Calculated properties

With r2SCAN on HSE06 geometries, we obtain for the vacancy-vacancy pair (V_N–V_Ga) in wurtzite gallium nitride (P6₃mc, hexagonal) (charge +3, spin 3/2, about Cs symmetry, nucleus: Ga with 4 N at 1.93 to 1.94 Å, 1.94 Å from the atom with the most spin, mean of 2 alike, the lower in isotropic coupling's size of 2 such) (remark: a state with opposed spins is lower; the ground state is unsure; the isotropic part lacks core polarization; in a test radical the isotropic part was over 25% off the all-electron value) an isotropic hf interaction constant a of ⁶⁹Ga of -35.4 MHz and an anisotropic part (A∥ − a_iso)/2 of the ⁶⁹Ga hyperfine interaction of 1.21 MHz.
Calculations on the vacancy-Mg pair (V_O–Mg_Ga) in monoclinic gallium oxide (charge 0, spin 1/2, on the O site with 3 Ga at a mean 1.91 Å and the Ga site with 6 O at a mean 2.00 Å, about C1 symmetry, nucleus: Ga with 3 O at 1.84 to 1.87 Å, with the most spin) with DD-PBE0 on HSE06 geometries (remark: this charge is never the stable one; the isotropic part lacks core polarization) yield an isotropic hf interaction constant a of ⁶⁹Ga of 2428 MHz and an anisotropic part (A∥ − a_iso)/2 of the ⁶⁹Ga hyperfine interaction of 80.4 MHz.